DFT results

MACE-MPA-0 (machine-learned potential) run on SrPd2ZnGa (space group I-4m2), neutral Zn vacancy, 25-atom cell, from the pure elements finished: ΔEf = 0.97 eV
LDA run on In6Ga2As7Sb (space group Cm), neutral As-on-Ga antisite (site 2 of 2), 48-atom cell, from the pure elements (remark: doubtful: it includes the strain energy of another functional's geometry) finished: ΔEf = 1.58 eV
PBEsol run on ScPtZn (space group #157), point defect Sc_Zn (q = 0), 27-atom cell, from the pure elements finished: ΔEf = -0.33 eV
PET-MAD-S 1.6 (machine-learned potential) run on Sc2CuGa2 (space group #127), point defect Ga_Cu (q = 0), 30-atom cell, from the pure elements finished: ΔEf = -0.76 eV
r2SCAN run on Ga2AlN3 (space group #115), point defect V_N (q = 0) (site 2 of 3), 48-atom cell, from the pure elements finished: ΔEf = 5.07 eV
PBEsol run on Cd3Hg3S5Te (space group #156), point defect Cd_i (q = 0), 36-atom cell, from the pure elements finished: ΔEf = 0.91 eV
PBEsol run on MgY3Sc3Se8 (space group #166), point defect Sc_Se (q = 0) (5-fold site), 30-atom cell, from the pure elements finished: ΔEf = 3.23 eV
HSE06 run on Hf2ZrPd9 (space group #123), point defect Zr_Hf (q = 0), 24-atom cell, from the pure elements (remark: doubtful: it includes the strain energy of another functional's geometry) finished: ΔEf = 0.21 eV
r2SCAN run on V5Mn6Al (space group #71), point defect Vac_V (q = 0) (site 1 of 3), 24-atom cell, from the pure elements (remark: doubtful) finished: ΔEf = 2.78 eV
rev-vdW-DF2 run on K2Pd3Se4 (space group Fddd), neutral Pd-on-Se antisite, 36-atom cell, from the pure elements (remark: doubtful: it includes the strain energy of another functional's geometry) finished: ΔEf = 2.02 eV
HSE06 run on In4Al3P6As (space group P1), neutral As-on-P antisite (site 3 of 6), 28-atom cell, from the pure elements (remark: doubtful: it includes the strain energy of another functional's geometry) finished: ΔEf = 0.08 eV
HSE06 run on Ni5InTe (space group #123), point defect V_In (q = 0), 28-atom cell, from the pure elements (remark: doubtful: it includes the strain energy of another functional's geometry) finished: ΔEf = 2.88 eV
r2SCAN run on VFePt2 (space group #123), neutral vanadium antisite on the iron site, 32-atom cell, from the pure elements (remark: doubtful) finished: ΔEf = -0.35 eV
HSE06 run on Ta2W3C5 (space group #187), point defect V_Ta (q = 0), 40-atom cell, from the pure elements (remark: doubtful: it includes the strain energy of another functional's geometry) finished: ΔEf = 4.93 eV
OFR2 run on Ta4MoCr (space group #123), point defect V_Mo (q = 0), 24-atom cell, from the pure elements (remark: doubtful: it includes the strain energy of another functional's geometry) finished: ΔEf = 2.86 eV
PBEsol run on Ti2NbRu6Al3 (space group #164), point defect Al_Ti (q = 0), 36-atom cell, from the pure elements finished: ΔEf = 0.55 eV
r2SCAN run on ordered In0.75Ga0.25Te0.25S0.75 (space group #6), point defect V_In (q = 0) (next to 1 Ga, 1 S and 4 Te), 32-atom cell, from the pure elements finished: ΔEf = 2.58 eV
PBEsol run on Zn7S4Se3 (space group #146), point defect V_S (q = 0) (site 2 of 2), 28-atom cell, from the pure elements finished: ΔEf = 3.72 eV
MACE-MPA-0 (machine-learned potential) run on Sc3Pt2Au (space group #123), point defect V_Pt (q = 0), 24-atom cell, from the pure elements finished: ΔEf = 2.54 eV
MACE-MPA-0 (machine-learned potential) run on BaGeOsO6 (space group #149), point defect Cu_i (q = 0), 27-atom cell, from the pure elements finished: ΔEf = 0.74 eV
PET-OMat-S (machine-learned potential) run on Zr2PtPdCu2In2 (space group P-4m2), neutral In-on-Pd antisite, 32-atom cell, from the pure elements finished: ΔEf = 1.94 eV
MS-B86bl run on Hf4NbC2N3 (space group #107), point defect V_Nb (q = 0), 50-atom cell, from the pure elements (remark: doubtful: it includes the strain energy of another functional's geometry) finished: ΔEf = 4.12 eV
r2SCAN run on Au2GeSb (space group #166), point defect V_Au (q = 0), 28-atom cell, from the pure elements finished: ΔEf = 0.31 eV
r2SCAN+SOC run on Y4Ag (space group #87), point defect Ag_i (q = 0), 25-atom cell, Ag-rich (remark: doubtful: it includes the strain energy of another functional's geometry) finished: ΔEf = 0.65 eV